{"compound": "Fm-3m AgCl(100) on Fd-3m Si(100), fit 2", "method": "r2SCAN+rVV10 with HSE06 band edges", "hole barrier from AgCl into Si [eV]": -1.16, "electron barrier from Si into AgCl [eV]": 0.0796}